First-principles data

## Rb2CuAuC4 (space group P4/mmm, no. 123)
DSH results
calculated band gap Eg: 4.32 eV

## CsScH2P2O8 (space group P21/c, no. 14)
r²SCAN+D3(BJ) results
calculated band gap Eg: 5.67 eV

## CsRbH2Cl4 (space group I422)
HSE06 results
calculated band gap Eg: 6.60 eV

## TiPdGe (space group P-62m, no. 189)
HSE12s results
calculated band gap Eg: 0.00 eV

## Ca2MnBr6 (space group R-3, no. 148)
LDA results
calculated band gap Eg: 1.73 eV

## Fe6AlGe (space group P-6m2), spins alternating (0001) planes
HISS results
calculated band gap Eg: 0.00 eV

## Nb3Mn5Co3Zn (space group P3m1, no. 156), under uniaxial strain of -0.75% in the [0001] direction
OFR2 results
calculated band gap Eg: 0.00 eV

## MnBAsO (space group Pmc21, no. 26), at 3 GPa
HSE06 results
calculated band gap Eg: 0.00 eV

## Sr3Ca3As4Sb2 (space group P-62m, no. 189)
r²SCANh results
calculated band gap Eg: 0.51 eV

## La4SnPbO10 (space group P2/m), +4.5% uniaxial strain along [010]
HSE06 results
calculated band gap Eg: 2.52 eV

## Au2GaSn2 (space group Cmc21, no. 36), under uniaxial strain of +2.4% in the [010] direction
r²SCAN+SOC results
calculated band gap Eg: 0.00 eV

## In3Ga4Sb3As4 (space group R3m, no. 160)
HSE06 results
calculated band gap Eg: 0.00 eV